Simulation summary

Task: estimate the r2SCAN+rVV10 result for orthorhombic BiZn2VO6 in Pnma.
Answer: formation energy from the elements -1.95 eV atom⁻¹

Task: estimate the r2SCAN+rVV10 result for monoclinic Rb2InGe4As7 in Cm.
Answer: formation energy from the elements -0.15 eV atom⁻¹

Task: estimate the r2SCAN+rVV10 result for orthorhombic PbSc2Te4 in Pnma.
Answer: formation energy from the elements -1.14 eV atom⁻¹

Q: What does r²SCAN give for Ac6NpO12 in R-3?
A: The formation energy from the elements is -3.62 eV atom⁻¹.

Task: estimate the r²SCAN result for rhombohedral RaMg2(AsO4)2 in R-3.
Answer: formation energy from the elements -2.34 eV atom⁻¹

Q: What does r²SCAN give for orthorhombic Sr2PtAs2 in Immm?
A: The formation energy from the elements is -1.18 eV atom⁻¹.

Q: What does r²SCAN give for cubic ScNb3C4 in Pm-3m?
A: The formation energy from the elements is -0.71 eV atom⁻¹.

Q: What does B3LYP give for orthorhombic CuMg2GaS4 in Pmn2_1?
A: The formation energy from the elements is -1.25 eV atom⁻¹.